DFT results

Calculations on solid Ru(C5H4SiMe3)2 (C5H4SiMe3 has SMILES C[Si](C)(C)c1cc[cH-]c1) (molecular crystal, space group P21/c, 2 formula units per primitive cell, hypothetical packing copied from the Fe analogue) with rev-vdW-DF2 yield a mean r(Ru–C) of 2.192 angstrom, a closest intermolecular H···H contact of 2.24 angstrom, a smallest intermolecular C–H separation of 2.87 angstrom and a closest intermolecular C···C contact of 3.59 angstrom.
Calculations on solid Ru(C9H12)(C6H10)(CO) (C9H12 has SMILES C1=CC2CC=CC(C1)C2, C6H10 has SMILES C=C(C)C(=C)C) (molecular crystal, space group P-1, 2 formula units per primitive cell) with rev-vdW-DF2 yield a mean r(Ru–C) of 2.189 angstrom, a smallest intermolecular C–H separation of 2.66 angstrom, a closest intermolecular H···H contact of 2.27 angstrom, a smallest intermolecular O–H separation of 2.58 angstrom and a smallest intermolecular Ru–O separation of 4.29 angstrom.
With rev-vdW-DF2, we obtain for solid Ru(C11H17)(C7H5F6) (C11H17 has SMILES CCc1c(C)c(C)[c-](C)c1C, C7H5F6 has SMILES C=C(C=C([CH2-])C(F)(F)F)C(F)(F)F) (molecular lattice, space group P21, primitive-cell Z = 2) a mean r(Ru–C) of 2.195 angstrom, a smallest intermolecular C–H separation of 2.66 angstrom, a closest intermolecular H···H contact of 2.31 angstrom and a closest intermolecular C···C contact of 3.49 angstrom.